compound & symmetry & system & method & remark & result \\
\hline
Sc,F-codoped polar orthorhombic ZrO$_{2}$ (Pca2₁) with Sc on 6.25% of cation sites and F on 3.12% of anion sites & - & stress-free, one quasi-random Zr30Sc2O62F2 cell & HSE06 & not checked against measurements & mean optical permittivity 4.60 \\
the reaction Mo(NH)Br4* → MoBr4* + NH* on Mo/N-terminated β-Mo2N(001) & - & - & harmonic transition-state theory on RPBE//rev-vdW-DF2 & further bonds break past the saddle & log10 of the forward rate constant in s⁻¹ (200 °C) 0.1; log10 of the forward rate constant in s⁻¹ (300 °C) 2.6; log10 of the forward rate constant in s⁻¹ (400 °C) 4.3; log10 of the backward rate constant in s⁻¹ (300 °C, per site at unit coverages) -1.4 \\
gas-phase reaction InMe2(O2CH) → InHMe2 + CO2 & - & - & transition-state theory on CCSD(T)//PBE0-D3(BJ) & not checked against measurements & log10 of the high-pressure rate constant in s⁻¹ (200 °C) -4.0; log10 of the high-pressure rate constant in s⁻¹ (300 °C) -0.9; log10 of the high-pressure rate constant in s⁻¹ (400 °C) 1.2 \\
scission of surface-bound Rh(CH$_{2}$CHCH$_{2}$)(CO)$_{2}$ into surface-bound Rh(CO)$_{2}$ and CH$_{2}$CHCH$_{2}$ on Rh(211) & - & - & RPBE//rev-vdW-DF2 & this method puts whole depositions too far uphill & reaction energy (each species adsorbed separately) -0.59 eV \\
clean ($\bar{1}$11)-oriented slab of monoclinic ZrO$_{2}$ & - & ligand transfer O* + SOCl2 → O-SOCl* + Cl*, which hands Cl to a top Zr atom (originally bonded to 6 O), 1.33 nm² cell & HSE06-D3(BJ)//r2SCAN+rVV10 & not checked against measurements & adsorption energy before reaction (negative if bound) -1.31 eV \\
surface reaction Me-amd(ads) + H$_{2}$O(ads) → HMe-amd(ads) + OH(ads) on Ru(10$\bar{1}$5) & - & HMe-amd: N,N'-dimethylacetamidine, Me-amd: N,N'-dimethylacetamidinate & rev-vdW-DF2 & this method missed its lab check; no saddle, as the path falls straight to the products & energy of the proposed path's top above the separately adsorbed reactants 0.36 eV \\
gas-phase dissociative ionization e⁻ + nBuSH → nBu⁺ (rearranged) + SH + 2 e⁻ & - & parent molecule: 1-butanethiol & B2GP-PLYP-D3(BJ)//ωB97X-D3(BJ) & not checked against measurements & thermochemical threshold energy at 0 K 10.09 eV \\
O-deficient site (V_O) with added F close to the a-HfO$_{2}$/a-In$_{3}$GaZn$_{2}$O$_{8}$ interface & - & 0.1 Å into the amorphous HfO2 from interface 1 & r2SCAN & one site in one model; a lower structure may be missing; not checked against measurements & passivation reaction energy (negative if exothermic) exchanging atoms with F2 molecules (Fermi level at mid-gap of amorphous In3GaZn2O8) -3.13 eV; passivation reaction energy (negative if exothermic) from HF, releasing 1/2 H2 (Fermi level at mid-gap of amorphous In3GaZn2O8) -0.32 eV \\
CH3CH(CH3)NH2 adsorbed on Al-terminated θ-CuAl2(001) & - & - & detailed balance with unit sticking on optB88-vdW//rev-vdW-DF2 & the same calculation in rev-vdW-DF2 missed its lab check on binding energies & log10 of the desorption rate constant in s⁻¹ (200 °C) 4.8; log10 of the desorption rate constant in s⁻¹ (300 °C) 6.9; log10 of the desorption rate constant in s⁻¹ (400 °C) 8.3 \\
clean Cu(111) surface after uptake of 1.5 S atoms/nm² & - & 0.66 nm² cell & r2SCAN+rVV10 & from a provisional projection & mean ICOHP of the intact back bonds to Cu before the modification (surface Cu bonded to 1 S of the added atoms) -0.86 eV; mean ICOHP of the intact back bonds to Cu after the modification (surface Cu bonded to 1 S of the added atoms) -0.75 eV \\
SiO$_{2}$/4H-SiC(11$\bar{2}$0) stack & - & Si atom (bonded to 4 O at 1.61 to 1.63 Å; 5.4 Å into the amorphous SiO2 from the interface) in a stack & HSE06 & one small model of the interface & intrinsic-atomic-orbital (IAO) charge of Si (ground state) 1.85 e \\
one Nb atom on free-standing monolayer 1T-HfSe2 with one Se vacancy in the upper face & - & at the transition state for passing through & r2SCAN+rVV10 & the spin state depends on the k-mesh & Hirshfeld moment of Nb 0.90 μB; net spin moment 1 μB \\
hexagonal Ti$_{5}$CuSb$_{3}$ & #193 & r2SCAN structure & r2SCAN & - & ballistic conductance per area (across the (0001) plane) 0.443 ×10¹⁵ S/m²; ballistic conductance per area (across the (10-10) plane) 0.249 ×10¹⁵ S/m²; ballistic conductance per area (across the (11-20) plane) 0.253 ×10¹⁵ S/m²; ballistic conductance per area (across the (10-11) plane) 0.393 ×10¹⁵ S/m² \\
amorphous SiOCN with 11 at.% H (Si$_{40}$O$_{40}$N$_{18}$C$_{10}$H$_{14}$ model) & - & reaction Si-O + HF → Si-F + H-O of one molecule with one Si-O bond, at one 1.65 Å bond picked for a low transition state, with the attacked Si bonded to 1 O, 2 N and 1 C, and the leaving O to 2 Si at an angle of 121° to the bond & r2SCAN+rVV10 & barely checked against measurements; the glass is a bond-switching model; probably about 0.2 eV too low, to judge by coupled cluster on molecules; the highest of 2 saddles & transition-state energy (relative to the free gas and the empty glass) 0.09 eV; activation barrier (from the molecule's lowest state beside the bond) 0.71 eV \\
dangling-bond center As2O≡In• near the interface between HfO$_{2}$ and an In-terminated InAs(001) substrate & - & 0.2 Å into the InAs from interface 1, the upper cation-terminated (001) face of InAs against HfO2 & HSE06 & one site in one model; one charge is only metastable; this method failed its lab check on Si and SiC & transition level above valence band of InAs (+1/0) 1.01 eV; transition level above valence band of InAs (+1/-1) 1.00 eV; transition level above valence band of InAs (0/-1) 0.99 eV \\
amorphous silicon nitride with 20 at.% incorporated H (SiN:H, simulated as Si$_{44}$N$_{62}$H$_{26}$) & - & reaction Si-N + H2 → Si-H + H-N of one molecule with one Si-N bond, at one 1.75 Å bond picked for a low transition state, with the attacked Si bonded to 4 N, and the leaving N to 3 Si at angles of 116° and 133° to the bond, in the product & r2SCAN+rVV10 & the glass is a bond-switching model; the attacked bond doesn't fully break & Bader charge of the attacked Si 2.96 e; Bader charge of the leaving N -2.03 e; Bader charge of the molecule's attacking H -0.64 e; Bader charge of the transferred H 0.44 e \\
Li2PtIn & F-43m & r2SCAN structure & HSE06 + Boltzmann transport with a constant mean free path & the same calculation in r2SCAN missed its lab check; the mean Hall coefficient's sign depends on the scattering that is assumed & ordinary weak-field Hall coefficient at 295 K (negative if electron-like) -0.160 ×10⁻¹⁰ m³/C \\
rhombohedral ZnInGaO$_{4}$ & #160 & Mg interstitial, ordered model, charge +2, no free-carrier scattering, averaged over directions & r2SCAN + T-matrix and Boltzmann transport & this method missed its lab check on dopants that give free carriers; the defect's scattering is probably a little low; the real, disordered material conducts heat much less well & threshold defect concentration (lowering the lattice thermal conductivity at 300 K by 10%) 3.1e+19 cm⁻³; threshold defect concentration (lowering the lattice thermal conductivity at 300 K by 50%) 8e+20 cm⁻³ \\
amorphous multicomponent oxide with In, Ga and Zn cations in a mole ratio of 3:1:2 & - & O atom (bonded to 1 In, 1 Ga and 2 Zn; 3.38 Å from the defect) at an O vacancy (charge 0; the missing O was bonded to 1 In, 1 Ga and 2 Zn; nearest metals Ga at 1.7 Å, Zn at 1.8 Å, Zn at 1.9 Å, In at 2.6 Å and Ga at 3.3 Å) & r2SCAN & such values missed their lab check; a learned potential made the glass & quadrupole coupling C_Q of ¹⁷O -2.70 MHz; field-gradient asymmetry η 0.39 \\
B interstitial at the Σ3 (111)[1$\bar{1}$0] symmetric tilt grain boundary of CsCl-type NiAl & - & 1.76 solute atoms per nm² & RPBE & not checked against measurements & segregation energy from the same sort of site in bulk NiAl (negative if bound) (most stable site) -1.24 eV \\
cubic BiPtSe & #198 & r2SCAN structure & LAK + Boltzmann transport with a constant relaxation time & the same calculation in r2SCAN missed its lab check on Hall coefficients for a constant mean free path; the mean Hall coefficient's sign depends on the scattering that is assumed & ordinary weak-field Hall coefficient at 295 K (negative if electron-like) -6.23 ×10⁻¹⁰ m³/C \\
vacant O site in amorphous In–Ga–Zn oxide (In:Ga:Zn = 1:4:1) & - & 32 sampled sites that can trap electrons, Fermi level at the conduction band minimum & HSE06 (relaxed in HSE06) & a learned potential made the glass; not checked against measurements & share of sites whose stable charge is 0 69 %; share of sites whose stable charge is +2 31 % \\
SiO$_{2}$ on the Si$_{3}$N$_{4}$ substrate & - & O atom (bonded to 2 Si at 1.59 to 1.63 Å with an angle of 132°; 4.3 Å from the defect's centre; 0.9 Å into the amorphous SiO2 from the interface) at an O vacancy (charge -1; spin moment 1 μB; 2.7 Å into the amorphous SiO2 from the interface) in a stack & r2SCAN ΔSCF on HSE06 geometries & atoms' shifts narrowly missed their lab check; one small model of the interface; the mean of any spin-split line & core-level O 1s binding-energy shift (relative to the mean line inside the amorphous SiO2 without the defect) -1.16 eV \\
gas-phase reaction Sr(OiPr)2 → SrH(OiPr) + Me2CO & - & - & transition-state theory on ωB97M-V & not checked against measurements; the saddle lies below the separated products & log10 of the high-pressure rate constant in s⁻¹ (200 °C) -3.0; log10 of the high-pressure rate constant in s⁻¹ (300 °C) 0.9; log10 of the high-pressure rate constant in s⁻¹ (400 °C) 3.7 \\